First-principles data

Within SevenNet-l3i5 (machine-learned potential), Cd4CBr4 (I4/mmm, No. 139) is found to have a second-order elastic constant C11 of 49.02 GPa, a second-order elastic constant C12 of 71.34 GPa, a second-order elastic constant C13 of 37.98 GPa, a second-order elastic constant C33 of 81.45 GPa and a second-order elastic constant C44 of -3.27 GPa.